First-principles data

atomic Cl on Co–Si-terminated CoSi(100) in the presence of 4.3 adsorbed PF3 per nm², 1.17 nm² surface supercell by rev-vdW-DF2 => nearest surface Si distance from adsorbate Cl 2.21 Å, nearest surface Co distance from adsorbate Cl 2.38 Å
MoCl5 adsorbed on the silicon-terminated (112) face of tetragonal MoSi2 already covered with 5.6 iodine atoms per square nanometer, 1.24 nm² surface supercell by rev-vdW-DF2 (remark: the surface itself rearranges; the layer rearranges into a higher form than its reference, and a lower one may exist; the search may have missed a lower arrangement of the layer) => nearest surface Si distance from adsorbate Cl 2.21 Å, longest molybdenum-chlorine bond length in the adsorbate 2.61 Å
Cl* on Si-terminated TaSi2(10-12) pre-covered with 11.8 Si nm⁻², 1.53 nm² surface supercell by rev-vdW-DF2 => nearest surface Si distance from adsorbate Cl 2.09 Å
NbCl5 adsorbed on the Si-terminated NbSi2(10-12) surface pre-covered by 5.2 I nm⁻², 1.53 nm² surface supercell by rev-vdW-DF2 => nearest surface Si distance from adsorbate Cl 2.45 Å, longest niobium-chlorine bond length in the adsorbate 2.53 Å